Simulation summary

rhombohedral Al3Bi5Br12 (space group R-3c, rhombohedral) by r2SCAN → mean atomic volume 35 Å³/atom
Mg3Pd7As4 (space group C2/m) by r2SCAN → calculated Eg 0.0 eV